Simulation summary

We ran r2SCAN on AlB2-type TaB2 (P6/mmm) and found that its density of states within about 0.4 eV of the Fermi level is 0.326 states/eV per atom.
We ran BEEF-vdW on a neutral Zr-site vacancy (site 2 of 3) in HfZr3Sb2As2 (P3m1) (simulation box of 32 atoms) and found that its density of states within about 0.4 eV of the Fermi level is 0.466 states/eV per atom.
We ran r2SCAN+rVV10 on a Fe-on-Ni substitution in Pt7Ni2 (P-31m) (site fraction 1/6) and found that its density of states within about 0.4 eV of the Fermi level is 0.865 states/eV per atom, its spin polarisation near the Fermi level is -28.31 %, its net spin moment of the cell is 15.55 μB and its largest spin moment on one atom is 3.563 μB.
We ran vdW-DF on CaMn4Al8 (Immm) (remark: not the ground state; doubtful) and found that its density of states within about 0.4 eV of the Fermi level is 0.739 states/eV per atom.
When ScBiS2 (C2/c) is calculated with r2SCAN-L, the density of states within about 0.4 eV of the Fermi level is 0.132 states/eV per atom.
We ran HSE06 on Sb substituting for Cu in SrCuO2 (Cmcm) (1 in 8) and found that its density of states within about 0.4 eV of the Fermi level is 0.141 states/eV per atom.
We ran rMS-RPBEl on B2 PdCu (Pm-3m) and found that its density of states within about 0.4 eV of the Fermi level is 1.119 states/eV per atom.
We ran PBEsol on a Mn-on-Fe substitution (site 2 of 4) in Fe7Co (P-6m2) (3.57% Mn-doped) (remark: doubtful: it relaxed to a cell whose proportions differ from the given one's by over 8%) and found that its density of states within about 0.4 eV of the Fermi level is 1.249 states/eV per atom, its spin polarisation near the Fermi level is 2.76 %, its net spin moment of the cell is 2.516 μB and its largest spin moment on one atom is 1.312 μB.
When a Ni-on-vanadium substitution (12-fold site) in V3B2 (P4/mbm) (8.33% Ni-doped) is calculated with r2SCAN, the density of states within about 0.4 eV of the Fermi level is 0.482 states/eV per atom.
When YRuAl11 (P-1) is calculated with v2-sregTM, the density of states within about 0.4 eV of the Fermi level is 0.410 states/eV per atom.
We ran PBEsol on a Li-on-Al substitution in γ′-trinickel aluminide (Pm-3m) (site fraction 1/8) and found that its density of states within about 0.4 eV of the Fermi level is 1.006 states/eV per atom, its net spin moment of the cell is 6.715 μB and its largest spin moment on one atom is 0.326 μB.
We ran r2SCAN on Hf3ZrFe4 (P4/mmm) and found that its density of states within about 0.4 eV of the Fermi level is 0.515 states/eV per atom.
When a neutral S-site vacancy (site 3 of 3) in Hf4S3Se3Te2 (P1) (simulation box of 24 atoms) is calculated with r2SCAN, the density of states within about 0.4 eV of the Fermi level is 0.303 states/eV per atom.
We ran r2SCAN on SrCa3Ag3Pd (Pmm2) and found that its density of states within about 0.4 eV of the Fermi level is 0.557 states/eV per atom.
We ran rev-vdW-DF2 on Rh2ZnIn2 (P4/mbm) and found that its density of states within about 0.4 eV of the Fermi level is 0.417 states/eV per atom.
We ran LDA on γ′-TiCo3 and found that its density of states within about 0.4 eV of the Fermi level is 1.526 states/eV per atom, its spin polarisation near the Fermi level is -10.69 % and its largest spin moment on one atom is 0.238 μB.
When Zr3TiVAg (I4/mmm) is calculated with AM05, the density of states within about 0.4 eV of the Fermi level is 1.327 states/eV per atom, the spin polarisation near the Fermi level is -3.59 % and the largest spin moment on one atom is 0.703 μB.
We ran HISS on a neutral Ge-site vacancy (site 1 of 6) in ordered Sn0.3125Ge0.375Si0.3125 (P3m1) (simulation box of 64 atoms) and found that its density of states within about 0.4 eV of the Fermi level is 0.100 states/eV per atom.
We ran r2SCAN on a Sb-on-Bi substitution (site 2 of 2) in Ba8Bi5Te (I-4) (site fraction 1/10) and found that its density of states within about 0.4 eV of the Fermi level is 0.707 states/eV per atom.
We ran optPBE-vdW on Sr4CuNi3Ge2Si2 (Fmm2) (remark: doubtful: it relaxed to a cell whose proportions differ from the given one's by over 8%) and found that its density of states within about 0.4 eV of the Fermi level is 0.715 states/eV per atom and its energy of mixing from Sr2Ni2GeSi and Sr2Cu2GeSi in the P4mm structure is 11.17 meV/atom.
When a neutral Mo-site vacancy (site 4 of 5) in TaMo10 (C2/m) (simulation box of 33 atoms) is calculated with LDA (VWN), the density of states within about 0.4 eV of the Fermi level is 0.660 states/eV per atom.
When ZrTi2N4 (Cmcm) is calculated with HSE06, the density of states within about 0.4 eV of the Fermi level is 0.033 states/eV per atom.
We ran PBEsol on a neutral Al-site vacancy (7-fold site) in Sr3Zn2Al7 (C2/m) (simulation box of 36 atoms) and found that its density of states within about 0.4 eV of the Fermi level is 0.401 states/eV per atom.
When a K-on-Sr substitution in SrPt3P (C2/m) (site fraction 1/6) is calculated with MS-B86bl (remark: doubtful: the cells may differ in a second way, such as a distortion that only some of them made, so their differences needn't come from the stated change), the density of states within about 0.4 eV of the Fermi level is 0.350 states/eV per atom.
When Mg2CuPt11Ga2 (Cm) (two solute atoms far from each other) is calculated with HSE06, the density of states within about 0.4 eV of the Fermi level is 0.483 states/eV per atom.
We ran PBEsol on a Pt-on-Cr substitution in rock-salt chromium nitride (Fm-3m) (site fraction 1/16) (remark: not the ground state) and found that its density of states within about 0.4 eV of the Fermi level is 0.947 states/eV per atom, its spin polarisation near the Fermi level is 49.52 %, its net spin moment of the cell is 29.53 μB and its largest spin moment on one atom is 1.800 μB.
We ran vdW-DF-C09 on a Ti-on-Nb substitution (site 3 of 3) in TaNb5Mo6 (C2/m) (site fraction 1/10) and found that its density of states within about 0.4 eV of the Fermi level is 0.791 states/eV per atom.
We ran PBEsol on a Sn-on-C substitution (site 1 of 3) in Ge7Si4C3 (Cm) (site fraction 1/9) (remark: doubtful: it relaxed to a cell whose proportions differ from the given one's by over 8%) and found that its density of states within about 0.4 eV of the Fermi level is 0.097 states/eV per atom.
When a neutral Ga-site vacancy (14-fold site) in CaNi4Ga8 (C2/m) (simulation box of 26 atoms) is calculated with HSE06, the density of states within about 0.4 eV of the Fermi level is 0.301 states/eV per atom.
We ran r2SCAN+rVV10 on a neutral Mn-site vacancy in BaCaMn2O5 (P4/mmm) (simulation box of 36 atoms) (remark: not the ground state) and found that its density of states within about 0.4 eV of the Fermi level is 0.129 states/eV per atom, its spin polarisation near the Fermi level is 99.91 %, its net spin moment of the cell is 25 μB and its largest spin moment on one atom is 3.509 μB.
We ran r2SCAN+SOC on a neutral Ge-site vacancy (site 4 of 7) in Ge7Si4C (Cm) (simulation box of 36 atoms) and found that its density of states within about 0.4 eV of the Fermi level is 0.143 states/eV per atom.
We ran LDA on neutral Ra on the Ca site in Ra2CaPtO6 (Fm-3m) (simulation box of 40 atoms) and found that its density of states within about 0.4 eV of the Fermi level is 0.652 states/eV per atom.